bare W(110) surface, reaction Ta(NMe2)5 → Ta(NMe2)4* + NMe2* (Ta(NMe2)5 = pentakis(dimethylamido)tantalum) at a full inhibitor layer of aniline (bound by aniline → C6H6N* + ½ H2; 2.7 per nm²), supercell area 1.48 nm², p_gas = 10 Pa by transition-state theory on rev-vdW-DF2//r2SCAN+rVV10 (remark: not checked against measurements; with estimated vibrations) => log10 of the rate constant of the reaction from the adsorbed state in s⁻¹ (250 °C) -16.0
OH-terminated monoclinic HfO2(-111) (2.3 terminal and 2.3 bridging OH nm⁻²), reaction O-H* + HfCl4 → O-HfCl3* + HCl at a full inhibitor layer of (dimethylamino)trimethylsilane (bound by SiMe3(NMe2) + H* → SiC3H9* + C2H7N; 3.1 per nm²), supercell area 1.31 nm², p_gas = 10 Pa by transition-state theory on rev-vdW-DF2//r2SCAN+rVV10 (remark: not checked against measurements; a higher saddle may lie on the way; an unconfirmed saddle; with estimated vibrations) => log10 of the rate constant of the reaction from the adsorbed state in s⁻¹ (250 °C) -18.2
bare TiN(100), reaction Ru(EtCp)2 → C14H17Ru* + H* (by C-H scission, on the surface's metal atoms; Ru(EtCp)2 = bis(ethylcyclopentadienyl)ruthenium) at a full inhibitor layer of (dimethylamino)dimethyl(octyl)silane (bound by SiMe2(nOct)(NMe2) → SiC12H28N* + ½ H2; 1.1 per nm²), less one molecule per cell,, 1.78 nm² cell by rev-vdW-DF2//r2SCAN+rVV10 (remark: not checked against measurements; its electronic state is in doubt) => transition-state energy (relative to the separated reactants) 0.52 eV, activation barrier (from the adsorbed state) 1.61 eV, shift of the transition-state energy by the inhibitor (inhibited less uninhibited surface, each at its best site) 0.03 eV
methylated a-SiO2 (SiOCH model) with 2.8 Si-CH3 and 1.4 OH per nm², trihydrido(trimethylamine)aluminium adsorbed on a full inhibitor layer of (dimethylamino)trimethylsilane (bound by SiMe3(NMe2) + H* → SiC3H9* + C2H7N; 0.7 per nm²), supercell area 1.45 nm², p_gas = 10 Pa by transition-state theory on ωB97M-V//r2SCAN+rVV10 (remark: not checked against measurements; one patch of a glass that a learned potential made; the slab may have a lower form; with estimated vibrations) => log10 of the equilibrium fractional coverage by the intact molecule, ignoring reactions (250 °C) -7.4